Computed values

## Σ5 (210)[001] symmetric tilt CSL boundary in L1₂ Al3Sc with Sc substituted by Ni, solute on the most highly compressed Sc site, 1.12 nm² of boundary per solute atom
DFT (r2SCAN) results
remark: not checked against measurements; the solute relaxes over 1 Å off that site
impurity segregation energy with respect to a substitutional lattice site in bulk Al3Sc (negative if bound): -1.21 eV